First-principles data

Compound  Symmetry  Case  Theory  Remark  Mean electron effective mass [electron masses]  experiment
CdMgGa4O8  F-43m  -  GGA-PBEsol  -  0.24  -
BiSb3S6  R3m  -  r²SCAN+D3(BJ)  -  0.22  -
fluorite thorium oxide  -  -2% biaxial strain parallel to (001)  GGA-PBEsol  doubtful  1.34  -
WMoSeSTe2  P3m1  -1.6% uniaxial strain along [11-20]  LDA  doubtful  0.53  -
Na3H6TaO7  R3  -  GGA-PBEsol  -  0.53  -
Mo2SSe3  Imm2  +2% biaxial strain in the (010) plane  r²SCAN  -  0.61  -
WMo3Se8  Pmm2  -  r²SCAN  doubtful: the result may have an error that comes from the set-up or the analysis  0.88  -
CsGeClI2  Pmm2  -  vdW-DF-cx  -  0.12  -
Cd2SSe  P-4m2  -  PBE+rVV10L  -  0.08  -
Y2Sc3Al2InN8  Pmm2  shear strain of +1.8% between the [100] and [010] directions  GGA-PBE  -  0.33  -
SrAl2ZrO6  I-42m  P = 10 GPa  GGA-PBEsol  -  1.16  -
HfWO5  I4mm  -  r²SCAN+rVV10  -  0.48  -
HfNiPb  F-43m  -  GGA-PBE  doubtful: the gap is so narrow that the bands may be inverted  0.51  -
MgZn2Te3  Imm2  +1% biaxial strain in the (001) plane  GGA-PBEsol  -  0.11  -
27R-carborundum  R3m  -  LDA  -  0.38  SiC (phase not stated): electron mass 0.6 m_e (mean value)
InGa2AlO6  Cm  -  GGA-PBEsol  -  0.26  -
SnSi7C8  Cm  under uniaxial strain of -4.5% in the [001] direction  LDA  -  0.35  -
Zn2TiSnO6  R3  -  GGA-PBEsol  -  0.42  -
Ti3N2O3  Cm  -0.5% biaxial strain parallel to (010)  r²SCAN  -  0.95  -
manganese(II) titanate-I  -  -  GGA-PBE  doubtful  2.48  -
Mg4CdO5  I4/m  -  GGA-PBE  -  0.29  -
KLiCu2Te2  P-3m1  -  LDA  doubtful  0.12  -
strontium aluminum niobate  I4/m  -  GGA-PBEsol  -  0.87  -
gallium(III) nitride  -  ultrathin sheet  PBEsol+D3(BJ)  -  0.25  -
TaNb2VO10  Pm  -  MS2  -  1.80  -
Ga3Al3AsP5  P1  P = 1.5 GPa  GGA-PBE  -  0.44  -
Pb2SnTiO6  P4/mmm  -  GGA-PBE  doubtful  0.71  -
Cd5Zn3S4Se4  Cm  -  revTPSS  -  0.11  -
Al5NP2As2  R3m  -  r²SCAN  -  0.20  -
YLaSiGeO7  P1  -  GGA-PBE  -  0.50  -
YAgOS  P3m1  -  GGA-PBEsol  doubtful  0.82  -
CsCdF2I  Pmmm  -  GGA-PBEsol  -  0.35  -